Calculated properties

interstitial C near SiO2 on the (0001)/(000-1) faces of 4H-SiC, model 3, 5.4 Å inside 4H-SiC at interface 2 with SiO2 (C face, (000-1)), bonds to 1 C plus 2 Si in the +2 charge state and to 4 Si in the -2 charge state
functional: HSE06
remark: one site in one model
total spin magnetization in charge state -1: 1 μ_B
distance from the C atom to its nearest bonded neighbour, C, charge state -1: 1.406 angstrom
IAO-based partial atomic charge on C at total charge -1: -0.68 e
Hirshfeld spin moment of the C atom carrying the most spin, charge state -1: 0.41 μ_B

HCOO adsorbed on Ru(10-15) precovered with 1.2 dmbd per nm², 1.69 nm² cell, dmbd: 2,3-dimethylbutadiene
functional: rev-vdW-DF2
remark: this method missed its lab check on clean surfaces
formation energy (gas-phase references: H2O, CH4, H2): 0.02 eV

rutile TiO2 (P42/mnm), Pd on Ti's site, charge -2, spin 1, about D2h symmetry, nucleus: Ti with 6 O at 1.86 to 2.00 Å, 3.57 Å from the atom with the most spin, mean of 4 alike
functional: DD-PBE0 on HSE06 geometries
remark: not checked against measurements
quadrupole coupling constant eQV_zz/h for titanium-47: -28.1 MHz

Ta4N5 (I4/m), Zn on Ta's site
functional: optB86b-vdW on r2SCAN geometries
remark: not checked against measurements
defect formation energy of dissolved Zn, chemical potentials fixed by bulk Zn and bulk Ta: 3.09 eV

ZnEt2 adsorbed on GaN(0001), with three F for every four top Ga atoms, coverage 0.95 × 10¹⁴ cm⁻², molecular state
functional: RPBE-D3//r2SCAN+rVV10
remark: not checked against measurements; the slab has an unscreened polarization field; at best metastable, as a reacted form is lower in r2SCAN+rVV10; a bond of the surface opens
binding energy to the surface (negative if bound): -1.79 eV

VSi2 (P6_222), brittle cleavage parallel to the (10-11) crystallographic plane, C40-type, non-planar (corrugated) cut, the halves interpenetrating by 0.03 Å, both faces Si-terminated
functional: r2SCAN
remark: not checked against measurements; r2SCAN probably overstates the clean faces' magnetism
ideal work of separation to form two surfaces relaxed with (1×1) periodicity: 4.28 J/m²

hexagonal La2O3 (P-3m1), Y on La's site next to interstitial O, charge 0, at a 6-fold site of O, C1 symmetry
functional: RPBE at r2SCAN's lattice
oxygen–oxygen bond distance in the defect centre: 1.471 angstrom

amorphous InGaZnO_x (In/Ga/Zn molar ratio 5/1/3), Zn atom (bonded to 4 O; 2.02 Å from the defect) at an O vacancy (charge +2; the missing O was bonded to 2 In and 2 Zn; nearest metals Zn at 1.8 Å, Zn at 2.0 Å, In at 2.4 Å, In at 2.4 Å and Ga at 3.1 Å)
functional: r2SCAN
remark: such values missed their lab check; a learned potential made the glass; includes a lasting rearrangement of the glass; the sign means little, as η is near 1
zinc-67 quadrupolar coupling C_Q: 15.0 MHz
η_Q: 0.91

wurtzite-type ZnS with cadmium substituted on 8.33% of the cation sites, relaxed lattice parameters and positions (zero stress), one Zn44Cd4S48 SQS, no configurational averaging
functional: r2SCAN+rVV10
Bader charge of Zn (average): 0.97 e
Bader charge of Cd (average): 0.93 e
Bader charge of S (average): -0.97 e

TiN (Fm-3m), P trapped at a vacancy of Ti, P next to 3 N, including the vacancy's formation, P taken from P2 gas, removed Ti referred to the pure element
functional: PBEsol on rescaled r2SCAN geometries
remark: not checked against measurements
energy of solution ΔE_sol (ZPE not included): 4.64 eV
solution energy including r2SCAN zero-point energy: 4.69 eV

OH-terminated α-cristobalite SiO2(101) with 4.9 single Si-OH groups per nm², band of the skeletal bend at CH bonded to two C and Hf (the lower in wavenumber of 2 such; 4 modes per cell) at the reacting site after the step O-H* + HfCp2Me2 → O-Hf(C5H5)2Me* + CH4, slab model with a cell area of 1.6 nm²
functional: r2SCAN+rVV10
remark: such values missed their lab check in r2SCAN+rVV10; the product may have lower forms
intensity-weighted centroid of the harmonic frequencies: 628 cm^-1
harmonic wavenumber ν̃ of the deuterated analogue (D instead of H): 554 cm^-1

fluorinated monoclinic HfO2(-111), with 18.3 F per nm², reaction Hf(OCH3)2* + F* + Si(CH3)3(OCH3)(g) → Hf(OCH3)3* + SiF(CH3)3(g) at a top Hf atom (originally bonded to 6 F; already out on the surface, 6.3 Å from its lattice site), in a rebuilt form of the surface, 1.31 nm² cell
functional: rev-vdW-DF2//r2SCAN+rVV10
remark: not checked against measurements; includes a rearrangement of the surface; the surface has many rebuilt forms, and lower ones may exist; the surface is metastable, as it has a lower form
reaction energy of ligand uptake: -0.32 eV

amorphous Ga-Zn mixed oxide with a molar Ga-to-Zn ratio of 1:2, Zn atom (with a share of the trapped electrons; neighbours O at 1.86 and 2.18 Å; nearest metal Ga at 2.42 Å; 2.61 Å from the defect) at interstitial H (charge -1; as a hydroxyl; nearest metals Ga at 2.5 Å, Zn at 2.6 Å, Zn at 2.7 Å, Zn at 2.8 Å and Ga at 2.8 Å)
functional: r2SCAN
remark: not checked against measurements; a learned potential made the glass; metals trap two of the electrons, and in HSE06 such forms are almost never as stable as charge +1; without the cell's charged background, about 0.2 eV higher per unit of positive charge; with the core hole its sign may differ
initial-state Zn 1s binding energy relative to the average for zinc in the defect-free film: 1.12 eV
initial-state Zn 1s core-level shift (CLS) from the same atom's binding energy in the pristine structure: 1.10 eV

a-HfO2 on a-InGa3Zn2O8, O atom (bonded to 3 Ga at 1.93 to 2.04 Å; 3.7 Å from the defect's centre; 4.0 Å into the amorphous InGa3Zn2O8 from the other interface) at an O vacancy with added 2 H (charge +4; 6.2 Å into the amorphous InGa3Zn2O8 from the interface) in a stack
functional: PBEsol ΔSCF on HSE06 geometries
remark: atoms' shifts narrowly missed their lab check; one small model of the interface; includes a wider rearrangement of the stack; atoms move off their sites; the passivant doesn't stay bonded at the defect
ΔE_B(O 1s) relative to the same atom in the defect-free system: 0.87 eV
initial-state O 1s binding energy shift relative to the same atom in the defect-free structure: 1.05 eV
core-hole screening contribution to the O 1s shift with respect to the same atom in the absence of the defect: -0.18 eV

beta-Si3N4 (P6_3/m), Mg-on-Si substitution neighboring a C-on-Si substitution, charge -1, spin 1/2, about C1 symmetry, nucleus: Si with 4 N at 1.68 to 1.75 Å, 3.24 Å from the atom with the most spin
functional: r2SCAN on HSE06 geometries
remark: the isotropic part lacks core polarization
²⁹Si isotropic hyperfine coupling constant: 11.9 MHz
anisotropic ²⁹Si hyperfine constant b (A∥ = a + 2b): -0.75 MHz

(001)-oriented polar orthorhombic Hf0.5Zr0.5O2 (space group Pca2_1) between short-circuited titanium-terminated TiN(111) electrodes, 8 cation planes, ordered alloy model, TiN in the rock-salt structure strained to fit the film, abrupt interfaces with a single polar domain, P counted from cubic fluorite, top-interface first electrode plane with its metal swapped for Ru, polarized toward the top interface
functional: TASK on r2SCAN+rVV10 geometries
remark: not checked against measurements
out-of-plane internal field E_int in the film (positive if parallel to the polarization): 9.5 MV/cm

clean Al(111) single-crystal surface, ordered monolayer of the phosphonic acid C4H11O3P (R-PO(OH)2 → RPO3* + H2, R = butyl), coverage 4.15 molecules nm⁻², 2 per surface cell
functional: rev-vdW-DF2
n(gauche) for the tail bonds: 0 per cell
average number of bonds anchoring the adsorbate to the surface: 3 per molecule
mean bonding distance between oxygen in the molecule and aluminum in the surface: 1.86 angstrom

α-Al2O3, interstitial Al, charge +3, S6 symmetry, atom: the defect's Al, with 6 O and 2 Al as neighbours
functional: RPBE at r2SCAN's lattice
Einstein wavenumber ν̃_E in the stiffest direction with the remaining atoms held fixed: 639 cm^-1

gas-phase H/Cl exchange between molybdenocene dihydride and SiCl4, forming Cp2MoHCl and SiHCl3
functional: r2SCAN-D4//ωB97X-D3(BJ)
remark: not checked against measurements
singlet TS enthalpy relative to isolated reactants (T = 298 K): 133.7 kJ/mol

bilayer of α-In2Se3-type Ga2Te3 (fourfold side up) on α-In2Se3-type Ga2Te3 (fourfold side down) in AbBcA AcBbA stacking, sites labeled bottom to top, uppercase for anions and lowercase for cations
functional: r2SCAN+rVV10
remark: not checked against measurements; a layer's own planes slip at some shifts, so it may keep its form only by symmetry
energy difference relative to the AbBcA BaCcB stacking configuration: 103.97 meV per unit cell
perpendicular distance between facing atomic planes of neighbouring layers: 4.215 angstrom

(Mg, Hf) co-doped layered hexagonal AlN with 8.33% Mg and 8.33% Hf on the cation sites, layers held flat, Al40Mg4Hf4N48 SQS supercell, one configuration, coherent with wurtzite (0001) at 0% biaxial strain
functional: LDA
remark: not checked against measurements
lattice constant a: 3.155 angstrom
c: 4.416 angstrom

scandium and vanadium co-doped HfO2, antipolar orthorhombic phase (Pbca), at 9.38% and 9.38% of cation sites, respectively, relaxed lattice parameters and positions (zero stress), one Hf26Sc3V3O64 SQS, no configurational averaging
functional: r2SCAN
remark: not checked against measurements
shortest pseudocubic lattice parameter: 4.967 angstrom
pseudocubic lattice parameter b_pc, with a_pc ≤ b_pc ≤ c_pc: 5.038 angstrom
longest pseudocubic axis: 5.197 angstrom

polar o-Hf0.5Zr0.5O2 co-doped with cation-site Al (6.25%) and anion-site F (3.12%), zero stress, one Hf15Zr15Al2O62F2 SQS supercell, best unconstrained minimum-energy path found for switching 32 f.u.
functional: r2SCAN+rVV10
remark: not checked against measurements
ferroelectric switching barrier: 45.9 meV per formula unit

m-HfO2, Ta-on-Hf substitution neighboring a Lu-on-Hf substitution, charge -1, spin 1/2, about C1 symmetry, nucleus: O with 1 Hf at 2.00 Å, 1 Ta at 2.02 Å and 1 Lu at 2.25 Å, 2.02 Å from the atom with the most spin
functional: DD-PBE0 on HSE06 geometries
¹⁷O A_iso: 4.53 MHz
¹⁷O anisotropic HFCC A_aniso (A∥ = A_iso + 2A_aniso): -3.72 MHz
¹⁷O quadrupole coupling constant: -1.83 MHz
net spin within the atom's Voronoi cell: 0.039 electrons

isolated Pd adatom on the bare GaAs(110) surface
functional: r2SCAN+rVV10
shortest adatom–Ga bond length at the saddle point of the hop with the lowest activation energy: 2.43 angstrom
h_TS of the easiest hop (zero at the clean surface's outermost atom): -0.24 angstrom
atoms-in-molecules (AIM) charge at the saddle point of the minimum-barrier hop: -0.23 e
magnitude of the adatom's Hirshfeld spin moment at the transition state of the lowest-barrier hop: 0.00 μ_B

bare RuO2(110), ordered monolayer of the alcohol C12H26O (R-OH → RO* + H*, R = dodecyl, H* on a surface anion)
functional: BEEF-vdW on rev-vdW-DF2 geometries
remark: not checked against measurements; r2SCAN+rVV10's magnetism here may be an artefact; a small difference, which magnifies errors; at one density or more, without spin, though the layer may be magnetic
ΔE per added molecule (2.55 → 3.40 molecules/nm², ΔE < 0 favorable): -1.6 eV

product complex in the WBr4 + SiBrCl3 abstraction channel of the gas-phase WBr5 + SiCl3 reaction, S = 1
functional: ωB97X-D3(BJ)
relative entropy at 298 K and 1 bar (vs. separated reactants): -176.3 J/(mol K)
net Hirshfeld charge on the first reactant moiety: -0.15 e
integrated spin density on the atoms of reactant 1: 1.99

amorphous Al2O3 sandwiched between W(110) electrodes with 6.2 additional O atoms/nm², W atom (bonded to 1 O at 2.06 Å and 10 W at 2.69 to 3.25 Å; bonded to the added O; 4.4 Å into the electrode from the electrode's other outer plane) at interstitial O (3.3 Å into the electrode from the electrode's outer plane) in a stack
functional: LAK ΔSCF on r2SCAN geometries
remark: atoms' shifts narrowly missed their lab check; one small model of the interface; the stack has a lower, rebuilt form
Fermi-level-referenced W 4f7/2 binding energy (calibrated with one measured line): 31.40 eV
E_B(W 4f) − mean E_B(W 4f, defect-free electrode interior): 0.21 eV

4H-SiC, vanadium-on-Si substitution neighboring antisite Si on the C sublattice, 4H polytype, charge +3, Cs symmetry, local vibrational mode: the 4th highest of 4, mostly of atoms other than the defect's Si, in a phonon gap
functional: r2SCAN
remark: its lab check passed, but had no case like this
harmonic vibrational wavenumber: 675 cm^-1

amorphous Ga-Zn mixed oxide with a molar Ga-to-Zn ratio of 1:1, Zn atom (neighbours O at 1.93, 1.95 and 1.99 Å; nearest metal Zn at 2.89 Å; 1.74 Å from the defect) at an O vacancy with one H 3.2 Å away (charge 0; as H on metal; the missing O was bonded to 2 Ga and 1 Zn; the metals nearest to the vacant site are Ga at 1.6 Å, Zn at 1.7 Å, Zn at 2.6 Å, Ga at 3.1 Å and Ga at 3.2 Å)
functional: r2SCAN
remark: a learned potential made the glass; this form is never the stable one in HSE06
s-projected atomic spin population (PAW sphere): 0.027 electrons
p contribution to the atom's net spin in its projector augmented-wave (PAW) sphere: 0.041 electrons
on-site d spin population (PAW sphere): 0.015 electrons

amorphous In-Ga oxide (In:Ga = 1:5), O atom (neighbours Ga at 1.85 Å (which has 5 O), Ga at 1.86 Å (3 O), Ga at 1.88 Å (5 O); 2.91 Å from the defect) at interstitial H (charge -1; as H on metal; nearest metals Ga at 1.5 Å, Ga at 2.2 Å, Ga at 2.6 Å, Ga at 3.2 Å and Ga at 3.3 Å)
functional: r2SCAN
remark: such values missed their lab check; a learned potential made the glass; usually not the lowest form at this charge
¹⁷O quadrupole coupling C_Q (eQV_zz/h): 5.27 MHz
η_Q: 0.11

MgO (Fm-3m), vanadium-on-Mg substitution, spin magnetic moments of 2 and 3 μB in charge states +1 and 0, respectively
functional: r2SCAN
remark: such values missed their lab check
full width at half maximum of the emission band at 0 K for electron capture at charge +1: 0.76 eV